r2SCAN predicts that InMg₂Si (P2₁/m, No. 11) has a 5s orbital population per In atom (occupied states) of 1.4, a DOS-weighted average of E − EF over occupied In 5s states of -5.58 eV, a 5p orbital population per In atom (occupied states) of 2.6, a DOS-weighted average of E − EF over occupied In 5p states of -3.45 eV, a 3p orbital population per Si atom (occupied states) of 3.8 and a DOS-weighted average of E − EF over occupied Si 3p states of -2.97 eV.

r2SCAN predicts that Sn₃Ti₂Zr₄C₃ (C2/c, No. 15) has a 4d orbital population per Zr atom (occupied states) of 3.0, a DOS-weighted average of E − EF over occupied Zr 4d states of -2.93 eV, a 3d orbital population per Ti atom (occupied states) of 2.8, a DOS-weighted average of E − EF over occupied Ti 3d states of -2.42 eV, a 5s orbital population per Sn atom (occupied states) of 1.4 and a DOS-weighted average of E − EF over occupied Sn 5s states of -7.73 eV.